{"compound": "amorphous In-Zn oxide (In:Zn = 2:1)", "system": "O atom (of those within 4 Å) whose 1s level changes most at an O vacancy (charge +2)", "method": "LAK with a full core hole on r²SCAN geometries", "remark": "such values missed their lab check; a learned potential made the glass; some sites aren't minima in HSE06; some sites include a lasting rearrangement of the glass", "1σ width of the distribution of O K-edge spectral centroids over 35 absorbing sites [eV]": 0.18, "mean O K-edge absorption centroid energy of the 4 O atoms bonded to 2 In and 1 Zn (window 528–548 eV, broadening 1 eV, energy scale calibrated to the measured peak of ZnO) [eV]": 538.18, "mean O K-edge absorption centroid energy of the 3 O atoms bonded to 2 In and 2 Zn (window 528–548 eV, broadening 1 eV, energy scale calibrated to the measured peak of ZnO) [eV]": 538.30, "centroid of the O K-edge X-ray absorption spectrum between 528 and 548 eV, broadened by 1 eV, aligned to the experimental peak of ZnO and averaged over the 4 sites where O is coordinated by 3 In [eV]": 538.29, "mean O K-edge absorption centroid energy of the 9 O atoms bonded to 3 In and 1 Zn (window 528–548 eV, broadening 1 eV, energy scale calibrated to the measured peak of ZnO) [eV]": 538.14, "centroid of the O K-edge X-ray absorption spectrum between 528 and 548 eV, broadened by 1 eV, aligned to the experimental peak of ZnO and averaged over the 12 sites where O is coordinated by 4 In [eV]": 538.09}